Q: What does r²SCAN molecular dynamics give for one impact of a neutral 25 eV C atom on clean β-Si$_3$N$_4$ (0001) surface after reconstruction (0° off-normal, 0 K slab, initial line of flight 1.78 Å from N (z = 0.8 Å) and 0.46 Å from Si (z = 1.9 Å), depth z positive into the slab from the outermost host atom) (remark: one trajectory, not a mean)?
A: The potential energy change at 0.4 fs is -0.25 eV, the potential energy change at 3.6 fs is -0.58 eV, the potential energy change at 6.7 fs is -0.87 eV, the potential energy change at 9.8 fs is 0.00 eV, the potential energy change at 13.4 fs is 14.21 eV and the potential energy change at 14.5 fs is 16.37 eV.

Task: estimate the r²SCAN molecular dynamics result for the recoil ejection of Hf from the surface of a-HfO$_2$ with an areal OH density of 6.7 nm⁻² (27.55 eV Hf recoil perpendicular to and away from the surface, site 4.27 Å below the outermost atom, 7 Hf–O surface bonds, cell area 1.19 nm², 0 K, one run) (remark: a learned potential made the glass).
Answer: potential energy change at 221.8 fs 20.86 eV and potential energy change at 248.8 fs 20.64 eV